crystal & theory & nickel 3d occupation number per atom & occupied Ni 3d band centre relative to E$_{F}$ [eV] \\
\hline
cubic Laves phase Ni$_{2}$Ca & DFT (r2SCAN) & 9.0 & -1.71 \\